According to DFT-PBEsol, cubic RuPdGaAl (F-43m) has an intrinsic resistivity at 300 K of 10.0 uOhm cm.